Computed values

## tetragonal NbFePd14 (No. 123)
DFT-r2SCAN results
net moment: 0.3 μB/atom

## orthorhombic MoMn2Ir (No. 44)
DFT-r2SCAN results
net moment: 0.0 μB/atom

## InGa2NpI6 (R3)
r2SCAN+U results
net moment: 0.4 μB/atom

## hexagonal BaFe2H6 (No. 191)
DFT-r2SCAN results
net moment: 0.0 μB/atom

## columbite-type nickel(II) niobate
r2SCAN+U results
net moment: 0.2 μB/atom

## tetragonal Ta5VSn2 (No. 115)
DFT-r2SCAN results
net moment: 0.0 μB/atom

## monoclinic Cs6ZnCoO5 (No. 8)
r2SCAN+U+rVV10 results
net moment: 0.2 μB/atom

## triclinic AgMnO3 (No. 2)
r2SCAN+U results
net moment: 0.4 μB/atom

## ZrFe2Pd8 (C2/m)
DFT-r2SCAN results
net moment: 0.7 μB/atom

## monoclinic CsMgMnBr5 (No. 15)
r2SCAN+U+rVV10 results
net moment: 0.0 μB/atom

## triclinic InVO(PO4) (No. 2)
r2SCAN+U results
net moment: 0.0 μB/atom

## orthorhombic VRu2P (No. 63)
DFT-r2SCAN results
net moment: 0.0 μB/atom